DFT results

When C (diamond, Fd-3m) at ambient pressure is measured, the band gap is 5.45 eV. We ran GFN1-xTB (tight binding) on cubic diamond (carbon) (external pressure of 9 GPa) and found that its calculated energy gap is 6.10 eV.
When titanium tin oxide (TiSn$_{3}$O$_{8}$) in Immm, #71 is calculated with HSE06, the calculated energy gap is 3.39 eV.